Within LAK on r²SCAN geometries, a Zn atom (bonded to 4 O; 2.48 Å from the defect) at interstitial H (charge +1; as a hydroxyl; nearest metals Zn at 2.4 Å, Zn at 2.5 Å, Ga at 2.6 Å, In at 2.8 Å and Zn at 2.8 Å) in InGaZnO4 (amorphous, quench rate = 270 K/ps) (remark: such values missed their lab check; a learned potential made the glass; includes a lasting rearrangement of the glass; the sign means little, as η is near 1) is found to have a quadrupole coupling C_Q of ⁶⁷Zn of -15.0 MHz.